First-principles data

CdAg2GeTe2Se2 (space group C2), +1.5% equibiaxial strain in (100), other strain components zero by GW (G0W0 from r²SCAN) -> computed Eg^dir 0.502 eV
NiZrGeSi (space group Pmn21) by PET-OMat-S (machine-learned potential) -> ΔHf -0.51 eV/atom
SnGaZn2Cd4La2 (space group C222), at the lattice parameters of La2Au4Zn2GaSn by PBEsol -> lowest zone-centre optic mode frequency (negative when imaginary) -30.11 1/cm
Zn7S3SeTe3 (space group R3m) by PET-OMat-S (machine-learned potential) (remark: without LO-TO splitting) -> highest phonon wavenumber at q = 0 (without LO–TO splitting) 311 1/cm
CdGdNiGe2 (space group F222) by SevenNet-l3i5 (machine-learned potential) -> cell volume per atom 19.2 Å³ per atom
Ba4SeTe3 (space group Cmmm) by r²SCAN -> ΔHf -2.17 eV/atom
AuRbC2 (space group P4/mmm), uniaxial [001] strain of -4.5% by WC -> cell volume per atom 24.6 Å³ per atom
Mo2RhCu (space group P4/mmm) by vdW-DF2 -> ΔHf 0.08 eV/atom